compound  space group  system  functional  remark  result
diamond cubic Si  -  Sn–vacancy complex (SnSi–VSi), total magnetic moment 1 μB for q = +1 and 2 μB for q = 0  HSE06  it has rearranged away from the named sites; the spin is unsure; such values missed their lab check  reorganisation energy λ for q = +1, starting at the q = 0 equilibrium geometry 0.03 eV; S_HR in charge state +1, from the geometry of charge state 0 1.3; effective phonon energy at charge +1, +1/0 configuration coordinate 24 meV; reorganisation energy λ for q = 0, starting at the q = +1 equilibrium geometry 0.04 eV; S_HR in charge state 0, from the geometry of charge state +1 1.4; effective phonon energy at charge 0, +1/0 configuration coordinate 26 meV
ZnGaInO₄  P2/m  S substitutional on O (SO), ordered-cation cell, O site, neighbours 2 Ga + 2 Zn, d_avg = 2.03 Å, M = 0 μB (q = +2), M = 1 μB (q = +1), metastable at q = +2  DD-r2SCAN  one charge is never the lowest (negative U); a lower electronic state was found; from an extrapolated curve; such values missed their lab check  reorganisation energy λ for q = +1, starting at the q = +2 equilibrium geometry 3.41 eV
beta-Si₃N₄  P6₃/m  vacancy–vacancy complex (VN–VSi), 3-fold Si-coordinated N site, mean distance 1.73 Å, total magnetic moment 1 μB for q = -2 and 0 μB for q = -3  r2SCAN  one charge is never the lowest (negative U); such values missed their lab check  reorganisation energy λ for q = -2, starting at the q = -3 equilibrium geometry 0.52 eV; S_HR in charge state -2, from the geometry of charge state -3 8.1; effective phonon energy at charge -2, -2/-3 configuration coordinate 47 meV; reorganisation energy λ for q = -3, starting at the q = -2 equilibrium geometry 0.68 eV; S_HR in charge state -3, from the geometry of charge state -2 10; effective phonon energy at charge -3, -2/-3 configuration coordinate 55 meV
alpha-quartz SiO₂  P3₂21  Cu substitutional on Si (CuSi), total magnetic moment 3 μB for q = 0 and 2 μB for q = -1  HISS  such values missed their lab check  reorganisation energy λ for q = 0, starting at the q = -1 equilibrium geometry 0.97 eV; S_HR in charge state 0, from the geometry of charge state -1 29; effective phonon energy at charge 0, 0/-1 configuration coordinate 24 meV; reorganisation energy λ for q = -1, starting at the q = 0 equilibrium geometry 1.04 eV; S_HR in charge state -1, from the geometry of charge state 0 30; effective phonon energy at charge -1, 0/-1 configuration coordinate 26 meV
α-GaN  -  W in an interstitial position (Wᵢ), total magnetic moment 1 μB for q = +5 and 0 μB for q = +4  HISS  an unsure charge correction; such values missed their lab check  reorganisation energy λ for q = +5, starting at the q = +4 equilibrium geometry 0.73 eV; S_HR in charge state +5, from the geometry of charge state +4 17; effective phonon energy at charge +5, +5/+4 configuration coordinate 39 meV; reorganisation energy λ for q = +4, starting at the q = +5 equilibrium geometry 0.73 eV; S_HR in charge state +4, from the geometry of charge state +5 16; effective phonon energy at charge +4, +5/+4 configuration coordinate 40 meV
4H-SiC  P63mc  Cr on Si's site, on the quasi-cubic site of Si, net spin 3 μB at charge -1 and 4 μB at charge -2  DD-r2SCAN  such values missed their lab check  reorganisation energy λ for q = -1, starting at the q = -2 equilibrium geometry 0.35 eV; S_HR in charge state -1, from the geometry of charge state -2 4.4; effective phonon energy at charge -1, -1/-2 configuration coordinate 70 meV; reorganisation energy λ for q = -2, starting at the q = -1 equilibrium geometry 0.34 eV; S_HR in charge state -2, from the geometry of charge state -1 4.4; effective phonon energy at charge -2, -1/-2 configuration coordinate 68 meV
monoclinic ZrO₂  -  Ru substitutional on Zr (RuZr), overall spin moment 1 μB when the defect charge is -3, 0 μB when it is -4, metastable arrangement when it is -3  DD-r2SCAN  one charge is never the lowest (negative U); a lower electronic state was found; such values missed their lab check  reorganisation energy λ for q = -3, starting at the q = -4 equilibrium geometry 1.72 eV; reorganisation energy λ for q = -4, starting at the q = -3 equilibrium geometry 1.67 eV
HfZrO4  Pc  Pt on Hf's site, net spin 0 μB at charge 0 and 1 μB at charge -1  HSE06  such values missed their lab check  reorganisation energy λ for q = 0, starting at the q = -1 equilibrium geometry 1.57 eV; S_HR in charge state 0, from the geometry of charge state -1 41; effective phonon energy at charge 0, 0/-1 configuration coordinate 35 meV; reorganisation energy λ for q = -1, starting at the q = 0 equilibrium geometry 1.84 eV; S_HR in charge state -1, from the geometry of charge state 0 60; effective phonon energy at charge -1, 0/-1 configuration coordinate 27 meV